First-principles data

[r2SCAN + Landauer transport] Σ21 (111) twist grain boundary in fcc Al (remark: this method missed its lab check): resistance-area product = 0.273 fΩ m², mean probability of electron backscattering at the interface = 27.6 %, area-normalised Landauer conductance, G/A = 1.013 ×10¹⁵ S/m²